First-principles data

With HSE06, we obtain for CdAuP (P6<sub>3</sub>/mmc) (on the lattice of CaAuP) a density of states within about 0.2 eV of the Fermi level of 0.260 states/eV per atom.